| compound | space group | system | theory | remark | result |
|---|---|---|---|---|---|
| the reaction CC(C)NH2* → CCNH2* + C* on Co(0001) | - | - | harmonic transition-state theory on rev-vdW-DF2 | this method missed its lab check on barriers | log10 of the forward rate constant in s⁻¹ (200 °C) 1.9; log10 of the forward rate constant in s⁻¹ (300 °C) 3.9; log10 of the forward rate constant in s⁻¹ (400 °C) 5.4; log10 of the backward rate constant in s⁻¹ (300 °C, per site at unit coverages) 5.7 |
| N_O in amorphous In-Zn oxide (In:Zn = 2:1) | - | at an O site originally bonded to In at 2.13 Å, In at 2.17 Å, In at 2.18 Å, In at 2.24 Å | r²SCAN | a learned potential made the glass; not checked against measurements, and a related check on crystals missed; the RPA puts such levels lower in energy; one site in one model; in a larger cell the conduction band may take its electrons | transition level below conduction band (+1/-1) -0.03 eV |
| AlAs (aluminium arsenide) | F-43m, no. 216 | carbon on an arsenic site at an antiphase domain boundary lying on (110), after sliding sideways from the ideal structure, charge -1 | HSE06 on r2SCAN geometries | not checked against measurements; the reference site may not be converged | segregation energy (on the site nearest the fault plane, negative if bound) 0.329 eV; segregation energy (on the lowest site near the fault, negative if bound) -0.141 eV |
| anatase TiO2 co-doped with 1 Ca on Ti and 2 F on O sites per 8 formula units | - | lowest arrangement found, stress-free | r2SCAN+rVV10 | this method missed its lab check; these methods wrongly put other TiO2 phases below rutile | energy relative to the rutile phase -29.2 meV per formula unit |
| a-InGaZnO (In:Ga:Zn = 4:2:3) | - | O atom (bonded to 3 In and 1 Zn at 2.11 to 2.21 Å), defect-free, quenched sample 2 | r2SCAN with semicore states | such values missed their lab check; a learned potential made the glass | quadrupole coupling C_Q of ¹⁷O -3.29 MHz |
| adlayer of ScCp on Sc/Si-terminated ScSi(010) (axes c < a < b) | - | 1.16 nm² cell | r2SCAN+rVV10//rev-vdW-DF2 | not checked against measurements | mean formation energy per adsorbate (0.9 per nm², against Sc(s), CH4(g) and H2(g)) 5.07 eV |
| gaseous TiHCl2⁺ | - | singlet, cation of: dichlorohydridotitanium | B2GP-PLYP-D3(BJ)//ωB97X-D3(BJ) | a ground state's spin is unsure | electronic energy of the triplet relative to the singlet 0.42 eV |
| monoclinic HfO2(010) between W(110) electrodes with 5.6 more O per nm² | - | W atom (bonded to 2 O at 2.08 to 2.09 Å and 9 W at 2.70 to 3.23 Å; bonded to the added O; in the electrode's outer plane) at interstitial O (1.5 Å into the monoclinic HfO2(010) from the electrode's outer plane) in a stack | PBEsol ΔSCF on r2SCAN geometries | atoms' shifts narrowly missed their lab check; one small model of the interface | core-level W 4f7/2 binding energy (from the Fermi level, calibrated to one measured line) 31.40 eV; core-level W 4f binding-energy shift (relative to the mean line inside the electrode without the defect) 0.25 eV; initial-state part of the W 4f shift (relative to the mean line inside the electrode without the defect) 0.38 eV; final-state (screening) part of the W 4f shift (relative to the mean line inside the electrode without the defect) -0.13 eV |
| atomic oxygen on the bare GaSb(110) surface | - | coverage 0.63 per nm² | r2SCAN+rVV10 | this method missed its lab check | adsorption energy (negative if bound) -4.70 eV; adsorption energy (against half a free O2 molecule) -1.87 eV |
| GaZr | I41/amd, no. 141 | r2SCAN structure | r²SCAN | - | ballistic conductance per area (across the (001) plane) 0.219 ×10¹⁵ S/m²; ballistic conductance per area (across the (100) plane) 0.449 ×10¹⁵ S/m²; ballistic conductance per area (across the (110) plane) 0.424 ×10¹⁵ S/m²; ballistic conductance per area (across the (101) plane) 0.443 ×10¹⁵ S/m²; ballistic conductance per area (across the (111) plane) 0.422 ×10¹⁵ S/m² |
| amorphous Si2N2O network | - | reaction Si-O + H2 → Si-H + H-O of one molecule with one Si-O bond, at one 1.6 Å bond picked as typical, with the attacked Si bonded to 3 O and 1 N, and the leaving O to 2 Si at an angle of 145° to the bond, at the transition state | r2SCAN+rVV10 | a learned potential made the glass; other bonds change too; the attacked bond doesn't fully break | imaginary wavenumber with the rest of the glass held still 1113 cm-1; distance from the attacked Si to the leaving O 1.81 Å; distance from the attacked Si to the molecule's attacking H 1.56 Å; distance from the molecule's attacking H to the transferred H 1.15 Å; distance from the leaving O to the transferred H 1.15 Å |
| interstitially incorporated Au in amorphous As2Se3 | - | mean over cells' lowest sites | r2SCAN+rVV10 on r2SCAN geometries | not checked against measurements; a learned potential made the glass; the guest binds to a flaw of the glass in some cells; a charge between them is left out, as it didn't stay on the guest; inside a band | transition level above valence band (+3/+1) -0.16 eV |